Simulation summary

[transition-state theory on rev-vdW-DF2//r2SCAN+rVV10] hydroxylated monoclinic HfO2(-111), with 2.3 terminal OH and 2.3 bridging OH per nm², reaction O-H* + SiH3Cl → O-SiH3* + HCl (first ligand exchange), 1.31 nm² cell (remark: r2SCAN+rVV10 missed its lab check on barriers; a higher saddle may lie on the way; a lower path may exist; other bonds change too): decadic logarithm of the unimolecular rate constant (s⁻¹) for reaction of the adsorbed complex at 400 °C = 5.4
[harmonic transition-state theory on optB88-vdW//rev-vdW-DF2] dissociation of adsorbed MoO2Cl2 into adsorbed MoO2Cl and Cl on B-precovered Mo(321) (16.2 B atoms per nm²), 1.11 nm² cell (remark: the same calculation in rev-vdW-DF2 missed its lab check on clean surfaces' barriers; it may split as it lands; the barrier may be far too high, as the path may not begin at the reactant's lowest pose; the search may have missed a lower arrangement of the layer; may be too fast, as any rise to the separated fragments isn't counted): log10 k_f(200 °C) in s⁻¹ = 6.1, log10 k_f(300 °C) in s⁻¹ = 7.3, log10 k_f(400 °C) in s⁻¹ = 8.1
[r2SCAN ΔSCF on r2SCAN+rVV10 geometries] α-cristobalite SiO2(101) with 4.9 single silanols per nm², C atom (in C6H18BiClSbSi2; bonded to 3 H and Si; one of 6 alike) of the adsorbed product of the step O-BiCl2* + Sb(SiMe3)3 → O-BiCl(Sb(SiMe3)2)* + SiMe3Cl (earlier: BiCl3 binds at O-H and loses Cl as HCl), coverage 0.61 per nm² (remark: not checked against measurements; the product may have lower forms): initial-state part of the C 1s shift (relative to C bonded to 3 H and Si in gaseous Sb(SiMe3)3) = 0.42 eV